## ordered Hf₀.₅Zr₀.₅O₂ in Pc, #7, W_Hf-Mg_Hf associate, polar o-phase, alternating Hf and Zr (001) layers, charge state -2, total spin S = 1, near-C1 point symmetry
DFT-HSE06 results
total net spin on hafnium atoms: 0.02 electrons
total net spin on magnesium atoms: 0.00 electrons
total net spin on oxygen atoms: 0.40 electrons
total net spin on tungsten atoms: 1.52 electrons
total net spin on zirconium atoms: 0.05 electrons

## reaction HfCpCl3* + SiI3* → HfCpCl2* + SiClI3* on Si-terminated HfSi(210) (axes b < c < a)
harmonic transition-state theory on RPBE//rev-vdW-DF2 results
remark: an adsorbate has partly split; a pose with a barely broken bond is lower; the barrier may be too low, as DFT didn't follow the whole path
log10 of the backward rate constant in site⁻¹ s⁻¹ at 300 °C and unit coverages: 5.2

## bare rutile TiO2(110), ordered monolayer of the sulfonic acid C8H18O3S (R-SO3H → RSO3* + H*, R = octyl, H* on a surface anion), 5.23 molecules per nm², 2 per cell
rev-vdW-DF2 results
remark: this kind of calculation missed its lab check; sensitive to the slab's thickness; such tilts were far too large; not every molecule is bonded to the surface; protons moved, so the layer isn't quite the equation's product
average tail tilt angle from the surface normal: 21.5 degrees

## amorphous gallium zinc oxide with an atomic Ga:Zn ratio of 2:1, Ga atom (with a share of the trapped electrons; neighbours O at 1.89, 1.89 and 1.92 Å; nearest metal Ga at 2.51 Å; 1.46 Å from the defect) at an O vacancy (charge 0; the missing O was bonded to 2 Ga and 1 Zn; nearest metals Ga at 1.5 Å, Ga at 1.6 Å, Zn at 3.3 Å, Ga at 3.3 Å and Ga at 3.5 Å)
r2SCAN ΔSCF results
remark: not checked against measurements; a learned potential made the glass
Ga 2p binding energy relative to the average for gallium in the defect-free film: -0.66 eV

## adsorbed SiCl₂ on Rh(100)
rev-vdW-DF2 results
remark: this method missed its lab check on binding energies; some starts fell apart, so it may be short-lived
adsorption free energy in the harmonic approximation at 200 °C and 10 Pa: -2.29 eV
adsorption free energy in the harmonic approximation at 300 °C and 10 Pa: -2.03 eV
adsorption free energy in the harmonic approximation at 400 °C and 10 Pa: -1.78 eV

## Be1 O1 in P6₃mc, #186, (0001) face, 21.9 Å wurtzite slab, 1×1 in-plane cell, relaxed, cut plane between layers 1.65 Å apart, Be/O-terminated, on the Be termination, the O lying 0.47 Å below the outermost atom
DFT-r2SCAN results
remark: may depend on the slab's thickness
outward displacement from the ideal bulk position: 0.07 angstrom
in-plane displacement from the bulk position: 0.00 angstrom
QTAIM atomic charge: -1.97 e
shortest O-Be interatomic distance: 1.626 angstrom
atomic magnetic moment: 0.00 μB

## single Fe adatom at a square-microfacet (A-type) step on the Pd(111) surface
r2SCAN+rVV10 results
remark: this method missed its lab check on barriers; the adatom is metastable, as it's lower once it enters or rearranges the surface; the slab's magnetism may be an artefact
activation energy for adatom hopping on the upper terrace: 0.120 eV
step-edge diffusion barrier (hopping along the step's foot): 0.586 eV
step-edge crossing barrier for a downward hop, referenced to the adatom at the upper edge: 0.769 eV
ES barrier for descent by hopping, E_saddle(step) − E_saddle(terrace): 0.787 eV
step-edge exchange barrier for downward transport, referenced to the adatom at the upper edge: 0.080 eV
Ehrlich–Schwöbel barrier via atomic exchange (saddle-point energy at the step minus that on the terrace): 0.098 eV

## aqueous oxidation of the Ge-Ge bond of GeH-Ge at a corner of a ten-atom cage cut from germanium and capped with H, as on a (111) face (a cluster model of germanium) by HO2⁻, 1 M etchant, +3 explicit H2O, multi-step oxidation
LC-ωPBE-D3(BJ)/SMD//B3LYP-D4 results
remark: this method missed its lab check; ωB97M-V's barriers for Ge and SiGe are far above those from measured etch rates
activation free energy at 25 °C (largest rise from the reactants or any earlier minimum): 148.4 kJ/mol
lg(k/s⁻¹) per bond from Eyring theory at 25 °C and c(etchant) = 1 mol/L: -13.2

## amorphous multicomponent oxide with In, Ga and Zn cations in a mole ratio of 2:1:3, In atom (bonded to 5 O at 2.05 to 2.49 Å), pristine, quenched model 3
LAK on r2SCAN geometries results
remark: such values missed their lab check, which had only other elements; a learned potential made the glass
C_Q(¹¹⁵In): -176 MHz

## Ni solute at the Σ9 (111)/(1̄1̄5)[11̄0] asymmetric tilt GB in fcc Cu, solute coverage of one atom per 1.00 nm²
DFT-r2SCAN results
remark: only its sign was checked against measurements
free-surface minus interface segregation energy per solute atom (Rice-Wang, negative = embrittling), with the most stable site on either fracture surface: 0.00 eV
solute-induced change in work of separation, with the solute at its most stable site on either fracture surface: 0.00 J/m^2

## hexagonal La₂O₃, Bi_La center, charge +1, spin 1/2, about C3v symmetry, nucleus: La with 7 O at 2.38 to 2.75 Å, 5.32 Å from the atom with the most spin, mean of 3 alike
PBEsol on HSE06 geometries results
remark: this charge is never the stable one
site spin magnetisation (Voronoi-cell integration): 0.004 electrons

## (OH + H)/Ge(100)-(2×1) (one pair per dimer, all OH on one side of the row), C atom (in C6H18N3Sn; bonded to 3 H and N; one of 6 alike) of the adsorbed product of the step O-H* + Sn(NMe2)4 → O-Sn(NMe2)3* + HNMe2, 0.78 nm⁻² coverage
PBEsol ΔSCF on r2SCAN+rVV10 geometries results
remark: not checked against measurements; the product may have lower forms
ΔE_B(C 1s) vs. gas-phase Sn[N(CH3)2]4 (C bonded to 3 H and N): -0.70 eV

## amorphous multicomponent oxide with In, Ga and Zn cations in a mole ratio of 1:4:1, Zn atom (neighbours O at 1.92, 1.92, 1.97 and 1.99 Å; nearest metal Ga at 3.10 Å; 3.15 Å from the defect) at interstitial H (charge +1; as a hydroxyl; nearest metals Ga at 2.3 Å, In at 2.8 Å, Ga at 3.0 Å, Zn at 3.1 Å and Ga at 3.2 Å)
LAK ΔSCF on r2SCAN geometries results
remark: not checked against measurements; a learned potential made the glass; includes a lasting rearrangement of the glass; without the cell's charged background, about 0.2 eV higher per unit of positive charge
Zn 2p binding energy relative to the average for zinc in the defect-free film: -0.30 eV

## one Cr atom on free-standing pristine monolayer 1H-MoS₂, at 2% biaxial tension, where the atom settles on the sheet
r2SCAN+rVV10 results
remark: this method missed its lab check
distance of the atom from the monolayer mid-plane: 2.89 angstrom

## the gas-phase ion-pair formation e⁻ + BMe2(acac) → BMe(acac)⁺ + CH3⁻ + e⁻, acac: acetylacetonato
CCSD(T)//ωB97X-D3(BJ) results
remark: not checked against measurements
thermochemical threshold at 0 K: 8.09 eV

## amorphous indium zinc oxide with an atomic In:Zn ratio of 1:5, Zn atom (bonded to 4 O; 2.71 Å from the defect) at an O vacancy with one H 2.6 Å away (charge +1; as H on metal; the missing O was bonded to 1 In and 3 Zn; the metals nearest to the vacant site are Zn at 2.4 Å, Zn at 2.6 Å, Zn at 2.7 Å, In at 2.9 Å and Zn at 3.1 Å)
LAK on r2SCAN geometries results
remark: such values missed their lab check; a learned potential made the glass; includes a lasting rearrangement of the glass
⁶⁷Zn NMR quadrupolar coupling parameter C_Q: -33.9 MHz

## gaseous Se(vinyl)Cl, name: chloro(vinyl)selenium
binary-encounter-Bethe (BEB) theory on G0W0 levels//ωB97X-D3(BJ) results
remark: this method missed its lab check
maximum of the total ionization cross section σ_ion(E) for electron collisions: 13.0 Å²

## amorphous Ga2O3, O atom (bonded to 3 Ga; 2.85 Å from the defect) at interstitial H (charge -1; as a hydroxyl; nearest metals Ga at 2.4 Å, Ga at 2.5 Å, Ga at 2.7 Å, Ga at 3.3 Å and Ga at 3.3 Å)
DFT-r2SCAN results
remark: not checked against measurements; a learned potential made the glass; metals trap two of the electrons; includes a lasting rearrangement of the glass; without the cell's charged background, about 0.2 eV higher per unit of positive charge; with the core hole its sign may differ
ΔE_B(O 1s, initial state) with respect to the pristine-film O average: 0.21 eV
O 1s binding energy shift in the initial-state approximation, relative to the same atom without the defect: -0.44 eV

## 4H-SiC (P63mc) with Ti on 2.78% of the Si sites (1.3×10²¹ cm⁻³), periodic array of neutral dopants, site beside 4 C (quasi-cubic), at the undoped r2SCAN lattice, site symmetry 3m, no spin-orbit coupling
DFT-r2SCAN results
remark: not checked against measurements; another form is close in energy, and other methods may prefer it
number of delocalized host-band carriers per dopant atom: 0.00

## SiO₂(101) (α-cristobalite, 4.9 single silanols/nm²), band of the O-H stretch of OH bonded to Si (the lower in wavenumber of 2 such; one mode per cell) at the reacting site after the step O-SiMe3* + Al2Me6 → O-Al2Me5* + SiMe4 (earlier: SiMe3(NMe2) binds at O-H and loses NMe2 as HNMe2), cell covering 1.6 square nanometres
DFT-PBEsol results
remark: the product may have lower forms
average length of the bonds undergoing the stretching vibration: 0.974 angstrom

## Ge–Si oxidation reaction between ClO⁻ and the Ge(SiH₃)₂(OH)–SiH₃ molecular cluster model of SiGe in aqueous solution, 1 M etchant, +3 explicit H2O, multi-step oxidation
ωB97M-V/SMD//B3LYP-D4 results
remark: this method missed its lab check
electronic energy of the pre-reaction complex with respect to the separated reactants: -44.2 kJ/mol
electronic energy of the first transition state (Si-O bond formation) relative to the separated reactants: -41.0 kJ/mol
electronic energy of the intermediate before bond cleavage, relative to separated reactants: -46.4 kJ/mol
electronic energy of the second transition state relative to the separated reactants (Ge-O forms, Ge-Si breaks and O-Cl breaks): -36.0 kJ/mol
electronic energy of the product complex relative to the isolated reactants: -484.4 kJ/mol

## gas-phase reaction SnCl₄ + H₂O₂ → Sn(OOH)Cl₃ + HCl
CCSD(T)//ωB97X-D3(BJ) results
remark: the same calculation in ωB97M-V missed its lab check on activation energies; its basis overbinds saddles with such heavy atoms, so the barrier is probably too low
enthalpic barrier at 298 K from infinitely separated reactants along the singlet reaction path: 66.1 kJ/mol

## zinc-blende GaP in F-43m, Mg on Ga's site next to a vacancy of P, charge +1, spin 1/2, about C3v symmetry, nucleus: P with 4 Ga at 2.36 Å, 5.77 Å from the atom with the most spin, mean of 6 alike
PBEsol on HSE06 geometries results
remark: this charge is never the stable one; the isotropic part lacks core polarization; in a test radical the isotropic part was over 25% off the all-electron value
A_iso(³¹P): 15.0 MHz
b(³¹P) (A∥ = a + 2b): 1.40 MHz

## gaseous InBr3(NHMe2), name: tribromo(dimethylamine)indium
G0W0@ωB97X-D3(BJ)//ωB97X-D3(BJ) results
remark: not checked against measurements
ionisation energy of occupied level 14, counted from the highest, degenerate levels grouped: 23.1 eV
ionisation energy of occupied level 15, counted from the highest, degenerate levels grouped: 23.6 eV
ionisation energy of occupied level 16, counted from the highest, degenerate levels grouped: 24.3 eV
ionisation energy of occupied level 17, counted from the highest, degenerate levels grouped: 25.1 eV
ionisation energy of occupied level 18, counted from the highest, degenerate levels grouped: 25.3 eV
ionisation energy of occupied level 19, counted from the highest, degenerate levels grouped: 30.2 eV